Simulation summary

| formula | symmetry | system | theory | remark | result |
|---|---|---|---|---|---|
| cubic Y₂O₃ | Ia3̄, cubic | nitrogen substituting for oxygen | hybrid DFT (HSE06) | not checked against measurements | emission width at 300 K (electron capture at charge 0) 0.64 eV |
| ferroelectric LiTaO3 | R3c | Mo on Ta's site | hybrid DFT (HSE06) | a less sure level | emission width at 300 K (hole capture at charge 0) 0.74 eV |